At the HSE06-D3(BJ)//r2SCAN+rVV10 level, the etch step HCl(g) → Cl (held as an anion, near the surface but with no covalent bond to it) + H (on 1 O) (HCl splitting its H-Cl bond, starting over Ga and O) on amorphous InGaZnO4 surface with an OH density of 6.9 nm⁻² (1.16 nm² supercell) (remark: not checked against measurements; one patch of a glass that a learned potential made; other bonds change too; the surface is metastable, as it has a lower form) shows an energy of the same dissociation (from the separated reactants to its lowest product found, which may be bonded otherwise than in the equation) of -1.91 eV.